Simulation summary

Calculations on Ta6Nb [R-3] with DFT-r2SCAN yield a density of states N(E) averaged over approximately E_F ± 0.2 eV of 1.349 states/eV per atom.